Simulation summary

r²SCAN+rVV10 predicts that the reaction O-H* + Ru(acac)3 → O-Ru(acac)2* + Hacac (Ru(acac)3 = tris(acetylacetonato)ruthenium) at a full inhibitor layer of (dimethylamino)trimethylsilane (bound by SiMe3(NMe2) + H* → SiC3H9* + C2H7N; 2.8 per nm²), less one molecule per cell, on non-crystalline SiO₂ with 4.1 surface OH groups per square nanometer (slab cell with a surface area of 1.45 nm²) (remark: not checked against measurements; one patch of a glass that a learned potential made; the slab has a lower form; the top may be a constrained point on the way into the layer) has a transition-state energy (relative to the separated reactants) of 0.86 eV.